DFT results

VAs (P6̄m2, no. 187) by DFT-r2SCAN → real part of the dielectric function at 633 nm 9.4, Im(ε) at 633 nm 19
ZrRu₂RhB (P4/mmm, no. 123) by DFT-r2SCAN → real part of the dielectric function at 633 nm 17, Im(ε) at 633 nm 17
Ga₃Al (I4/mmm, no. 139) by DFT-r2SCAN → real part of the dielectric function at 633 nm -64, Im(ε) at 633 nm 18
Zr₃Co₂AuAl₃ (P6̄2m, no. 189) by DFT-r2SCAN → real part of the dielectric function at 633 nm 4.1, Im(ε) at 633 nm 29
TiV₂Fe (Immm, no. 71) by DFT-r2SCAN → real part of the dielectric function at 633 nm 3.8, Im(ε) at 633 nm 39
LaMg₂Ge (P4/mmm, no. 123) by DFT-r2SCAN → real part of the dielectric function at 633 nm -8.8, Im(ε) at 633 nm 24
Mg₈In₂Ga (C2/m, no. 12) by DFT-r2SCAN → real part of the dielectric function at 633 nm -34, Im(ε) at 633 nm 17
Zr₃Cu₃O (Fd3̄m, no. 227) by DFT-r2SCAN → real part of the dielectric function at 633 nm -5.4, Im(ε) at 633 nm 20